InGaZnO₄ in the amorphous state, O atom (bonded to 2 In, 1 Ga and 1 Zn at 1.94 to 2.19 Å), melt-quench model no. 5, without defects
functional: LAK on r2SCAN geometries
remark: such values missed their lab check; a learned potential made the glass
C_Q (e²qQ/h) of ¹⁷O: 2.00 MHz

a-InGaO (In:Ga = 1:1), O atom (bonded to 2 In and 1 Ga; 3.75 Å from the defect) at an O vacancy holding one H (charge -1; as H on metal; the missing O was bonded to 3 In; nearest metals In at 1.7 Å, In at 1.9 Å, In at 2.4 Å, Ga at 3.4 Å and In at 3.4 Å)
functional: HSE06 on r2SCAN geometries
remark: such values missed their lab check; a learned potential made the glass; metals trap two of the electrons, and in HSE06 such forms are almost never as stable as charge +1
C_Q (e²qQ/h) of ¹⁷O: 3.59 MHz